compound, space group, case, theory, remark, highest optical phonon frequency at Γ [cm^-1]
CsAuS, Cmcm, -, PBEsol, without LO-TO splitting, 330
HfNbCr₄, F-43m, "+3% biaxial strain in (110), no Poisson relaxation", MACE-MPA-0 (machine-learned potential), without LO-TO splitting, 262